First-principles data

| formula | space group | case | method | remark | net magnetic moment of the simulation cell (spin only) [Bohr magnetons] | maximum site-projected spin moment [Bohr magnetons] |
|---|---|---|---|---|---|---|
| Mg₃CdZn₂O₆ | Pm | neutral Vac_Zn (site 2 of 2), supercell of 24 atoms | revTPSS | - | 1.999 | 0.408 |
| In₄GaAlN₆ | P3m1 | neutral Vac_In (site 3 of 4), supercell of 36 atoms | DFT-PBEsol | doubtful: the moment doesn't fit the electron count, so bands are partly filled on this k-mesh | 2.85 | 0.527 |